Computed values

formula  space group  case  theory  remark  result
CrSeBr  C2/m  spins parallel  DFT-LDA  -  maximum local spin moment 2.894 μ_B
AuHg4  I4/m  -  SevenNet-l3i5 (machine-learned potential)  without LO-TO splitting  highest-frequency Γ mode without LO–TO splitting 100 1/cm